| Compound | Symmetry | Case | Functional | Remark | Result |
|---|---|---|---|---|---|
| AgAuS2(0 1 0) surface | C2/m | 5.4 Å thick | HISS | - | work function φ 5.73 eV |
| NbVAl2 | P4/mmm | neutral vacancy on the vanadium sublattice, simulation box of 32 atoms | PBEsol | - | D(E) averaged from about 0.4 eV below to about 0.4 eV above E_F 0.633 states/eV per atom |
| Ta4WCr(1 1 0) surface | P4/mmm | 9.0 Å thick | PBEsol | - | E_surf 2.81 J/m² |
| Bi2AsTe | R-3m | (10-10) surface, 3.9 Å film | PBEsol | doubtful | work function φ 4.66 eV |
| TaWMo | - | (100) film, t ≈ 13 Å, outermost Mo atoms replaced with Ti | HSEsol+SOC | - | work function φ 3.92 eV |
| Sn3GeSi2 | I-4m2 | - | LDA | - | atomic volume 27.2 A^3/atom |
| YBiO2Se | Cmcm | - | LDA | doubtful: it includes the strain energy of another functional's geometry | enthalpy of mixing ΔH_mix from the I4/mmm end members Bi2O2Se and Y2O2Se 20.11 meV/atom |
| TiMo2NbSe8 | Pmm2 | - | rev-vdW-DF2 | - | D(E) averaged from about 0.4 eV below to about 0.4 eV above E_F 0.615 states/eV per atom |